AlN(0001), with NH2 on three in four of the top Al atoms and NH3 on the rest, reaction N-H* + HfCp(OMe)3 → N-Hf(C5H5)(OMe)2* + MeOH (HfCp(OMe)3 = (cyclopentadienyl)trimethoxohafnium), 1.00 nm² cell; optB88-vdW//r²SCAN+rVV10 (remark: not checked against measurements; the polar slab has an unscreened field); reaction energy before product desorption, relative to the separated reactants: -0.35 eV; E(separated products) − E(separated reactants): -0.17 eV; by-product desorption energy: 0.18 eV
the reaction CH3NCH* → CH3N* + CH* on Al/Rh-terminated RhAl(110); rev-vdW-DF2 (remark: not checked against measurements); reaction energy at infinite separation of the adsorbed species: 0.51 eV
elementary step SiH2OH* + * → SiH2* + OH* on Ru(10-15); RPBE//rev-vdW-DF2 (remark: not checked against measurements; a bond is so stretched that an adsorbate may be little more than its pieces); reaction energy at infinite separation of the adsorbed species: 0.16 eV
splitting of chemisorbed CCN into adsorbed C2 and a nitrogen adatom on Al-terminated Al3Ta(110); rev-vdW-DF2 (remark: not checked against measurements); reaction energy at infinite separation of the adsorbed species: 0.35 eV
the reaction BHN(C(CH3)(NCH(CH3)2))(CH(CH3)2)* → iPr-amd* + BH* on Co(0001), iPr-amd: N,N'-diisopropylacetamidinate; r²SCAN+rVV10//rev-vdW-DF2 (remark: not checked against measurements; its magnetic state may differ from rev-vdW-DF2's); reaction energy at infinite separation of the adsorbed species: 0.78 eV
bare C54-TiSi2(001), etch step NF3(g) → 3 F (each on 1 Ti) + N (on 2 Si and 1 Ti) (NF3 breaking its N-F bond), 1.57 nm² cell; RPBE//r²SCAN+rVV10 (remark: not checked against measurements; other bonds change too; the surface is metastable, as it has a lower form); reaction energy with the separated reactants as the zero of energy: -11.71 eV
the reaction Al(CH3)3F* → Al(CH3)2F* + CH3* on Al-terminated Al3Ti(110); optB88-vdW//rev-vdW-DF2 (remark: this method puts whole depositions too far uphill); reaction energy at infinite separation of the adsorbed species: -0.29 eV
amorphous HfO2 with 6.7 OH per 100 Å² of surface, reaction O-H* + Ru(EtCp)(NC4H4) → O-Ru(NC4H4)* + EtCpH (Ru(EtCp)(NC4H4) = (ethylcyclopentadienyl)(pyrrolyl)ruthenium), 1.19 nm² cell; HSE06-D3(BJ)//r²SCAN+rVV10 (remark: not checked against measurements; one patch of a glass that a learned potential made); reaction energy before product desorption, relative to the separated reactants: -0.22 eV; E(separated products) − E(separated reactants): 0.91 eV; by-product desorption energy: 1.13 eV
glassy Si3N4, reaction Si-N + H2S → Si-SH + H-N of one molecule with one Si-N bond, at one 1.74 Å bond picked as typical, with the attacked Si bonded to 4 N, and the leaving N to 3 Si at angles of 109° and 130° to the bond; rev-vdW-DF2 on r²SCAN+rVV10 geometries (remark: the same calculation in r2SCAN+rVV10 missed its lab check on reaction energies; a learned potential made the glass; other bonds change too; the attacked bond doesn't fully break); reaction energy ΔE referenced to the isolated molecule and the bare glass, negative if favorable: 2.48 eV
surface reaction CHCH2OH_ads → CCH2OH_ads + H_ads on single-crystal Ir(111); rev-vdW-DF2 (remark: not checked against measurements); reaction energy at infinite separation of the adsorbed species: -0.43 eV
elementary step W(CH3)3(CH)* + * → W(CH3)2(CH)* + CH3* on W(110); RPBE//rev-vdW-DF2 (remark: this method puts whole depositions too far uphill); reaction energy at infinite separation of the adsorbed species: -0.71 eV
HCN(ads) → CH(ads) + N(ads) on NiSi(010) (Ni/Si termination, b < a < c); RPBE//rev-vdW-DF2 (remark: not checked against measurements); reaction energy at infinite separation of the adsorbed species: -0.56 eV
CH3CC* -> CH2CC* + H* on RhSi(011) with the MnP structure, Si-terminated, in the b < a < c setting; optB88-vdW//rev-vdW-DF2 (remark: not checked against measurements); reaction energy at infinite separation of the adsorbed species: 0.76 eV
Si52N56H16 model of Si-rich a-SiN:H with 13% hydrogen content, reaction Si-N + NH3 → Si-NH2 + H-N of one molecule with one Si-N bond, lowest found in a search over such bonds; r²SCAN+rVV10 (remark: this method missed its lab check on reaction energies; the glass is a bond-switching model); reaction energy ΔE referenced to the isolated molecule and the bare glass, negative if favorable: -0.84 eV
formation of SiH2* and Me-amd* from SiH2N(C(CH3)(NCH3))(CH3)* on the Si-terminated (011) facet of IrSi (indexed with b < a < c), Me-amd: N,N'-dimethylacetamidinate; r²SCAN+rVV10//rev-vdW-DF2 (remark: not checked against measurements); reaction energy at infinite separation of the adsorbed species: -0.06 eV
hydroxylated monoclinic ZrO2(-111), with 4.5 bridging OH per nm², reaction [C4H9S]* + MoO2Cl2 → Cl* + [C4H9S]MoO2Cl at a full inhibitor layer of butanethiol (bound by BuSH + OH* → C4H9S* + H2O; 3.0 per nm²), less one molecule per cell,, 1.33 nm² cell; ωB97M-V//r²SCAN+rVV10 (remark: not checked against measurements); E(separated products) − E(separated reactants): 0.18 eV
amorphous SiCN:H dielectric whose H atomic fraction is 39% (represented by Si36N22C28H54), reaction Si-CH3 + HCl → Si-Cl + CH4 of one molecule with one Si-CH3 bond, at one 1.86 Å bond picked as typical, with the attacked Si bonded to 2 N and 2 C, and the leaving C to 3 H and 1 Si at angles of 110°, 110° and 113° to the bond; PBE0-D3(BJ) on r²SCAN+rVV10 geometries (remark: the same calculation in r2SCAN+rVV10 missed its lab check on reaction energies; the glass is a bond-switching model); reaction energy (relative to the gas-phase molecule and pristine glass, by-product in the gas phase, negative if exothermic): -1.25 eV
reaction Rh(acac)(CO)* → Rh(acac)* + CO* on Rh(211), acac: acetylacetonate; RPBE//rev-vdW-DF2 (remark: this method puts whole depositions too far uphill); reaction energy at infinite separation of the adsorbed species: -0.18 eV
the reaction MoHCl3* + H* → MoCl3* + H2* on Mo(110); RPBE//rev-vdW-DF2 (remark: this method puts whole depositions too far uphill); reaction energy at infinite separation of the adsorbed species: 1.34 eV
reaction Ta(HN(CH3)2)(N(CH3)2)(NH2)* → Ta(N(CH3)2)(NH2)* + HN(CH3)2* on N-terminated ε-TaN(10-11); rev-vdW-DF2 (remark: this method puts whole depositions too far uphill); reaction energy at infinite separation of the adsorbed species: -0.59 eV
dissociation of adsorbed AlHCl into adsorbed AlCl and H on the Al/Sc-terminated Al3Sc(111) surface; rev-vdW-DF2 (remark: this method puts whole depositions too far uphill); reaction energy at infinite separation of the adsorbed species: -0.11 eV
wurtzite CoO(0001) with 5.7 bridging OH per nm² (a model of native cobalt oxide), reaction Ru(tmm)(CO)3 → Ru(tmm)(CO)2* + CO (Ru(tmm)(CO)3 = tricarbonyl(trimethylenemethane)ruthenium), 1.40 nm² cell; optB88-vdW//r²SCAN+rVV10 (remark: not checked against measurements; this method nearly closes the oxide's gap); reaction energy before product desorption, relative to the separated reactants: 0.10 eV; E(separated products) − E(separated reactants): 0.51 eV; by-product desorption energy: 0.41 eV
Nb(110) with 0.8 Cl per nm² on its terrace, etch step *NbCl2 + *Cl → NbCl3(g) (the Nb is an adatom, and takes Cl from the terrace), 1.23 nm² cell; RPBE//r²SCAN+rVV10 (remark: not checked against measurements; the open-shell product is less sure); ΔE to the separated products: 3.84 eV; E_des of the gaseous product: 3.38 eV; desorption energy of the gas-phase product from its most stable adsorbed configuration found: 3.37 eV
clean GaN(000-1) 2x2, Ga adatom model, reaction H2O(g) → OH* + H* (dissociative adsorption; OH goes to the Ga adatom and H to the N rest atom) at an adatom and the nearest rest atom (bare Ga and bare N), 1.05 nm² cell; r²SCAN+rVV10 (remark: not checked against measurements); reaction energy with the separated reactants as the zero of energy, to the product: -3.12 eV
amorphous Si2N2O, reaction Si-O + HF → Si-F + H-O of one molecule with one Si-O bond, at one 1.68 Å bond picked for a low product, with the attacked Si bonded to 3 O and 1 N, and the leaving O to 2 Si at an angle of 89° to the bond; r²SCAN+rVV10 (remark: this method missed its lab check on reaction energies; a learned potential made the glass; other bonds change too; the molecule splits at another bond first); reaction energy ΔE referenced to the isolated molecule and the bare glass, negative if favorable: -1.38 eV
reaction CH2C(C)CH2* → CH2C(C)CH* + H* on Al-terminated RuAl(100) precovered with 1.9 tmm per nm², 1.07 nm² cell, tmm: trimethylenemethane; r²SCAN+rVV10//rev-vdW-DF2 (remark: not checked against measurements); reaction energy at infinite separation of the adsorbed species: 1.59 eV
dissociation step *CH3NCCH2 → *CH3N + *CH2C on the (110) facet of NiAl terminated by both Al and Ni; RPBE//rev-vdW-DF2 (remark: not checked against measurements); reaction energy at infinite separation of the adsorbed species: -0.03 eV
*CCCCC → *CCC + *C2 on the Si-terminated (112) facet of tetragonal-phase MoSi2; RPBE//rev-vdW-DF2 (remark: not checked against measurements; the surface itself rearranges); reaction energy at infinite separation of the adsorbed species: 0.56 eV
Si40O40N18C10H14 model of amorphous SiOCN with 11 at.% hydrogen, reaction Si-O + H2O → Si-OH + H-O of one molecule with one Si-O bond, at one 1.68 Å bond picked for a low transition state, with the attacked Si bonded to 2 O and 2 C, and the leaving O to 2 Si at an angle of 133° to the bond; r²SCAN on r²SCAN+rVV10 geometries (remark: the same calculation in r2SCAN+rVV10 missed its lab check on reaction energies; the glass is a bond-switching model; the attacked bond doesn't fully break); reaction energy ΔE referenced to the isolated molecule and the bare glass, negative if favorable: 0.42 eV
uncovered MgO (100) crystal face, etch step COF2(g) → COF (on 1 Mg and 1 O) + F (on 2 Mg) (COF2 breaking its C-F bond), 1.41 nm² cell; rev-vdW-DF2//r²SCAN+rVV10 (remark: not checked against measurements; the product is barely a minimum); product energy minus the sum of the isolated reactant energies: -0.66 eV
amorphous Ta2O5 with 4.7 OH per 100 Å² of surface, reaction O-H* + Hf(OiPr)4 → O-Hf(OiPr)3* + iPrOH (Hf(OiPr)4 = tetraisopropoxohafnium), 1.27 nm² cell; r²SCAN+rVV10 (remark: not checked against measurements; one patch of a glass that a learned potential made; the path is probably at a poor site; the slab has a lower form); reaction energy before product desorption, relative to the separated reactants: -2.16 eV; E(separated products) − E(separated reactants): -1.54 eV; ΔE_rxn (separated reactants → separated products, surface annealed): -2.29 eV; by-product desorption energy: 0.62 eV
reaction Ni(CH2CHCH2)* + H* → Ni* + CH3CHCH2* on Si-terminated NiSi2(111); rev-vdW-DF2 (remark: this method puts whole depositions too far uphill); reaction energy at infinite separation of the adsorbed species: 0.13 eV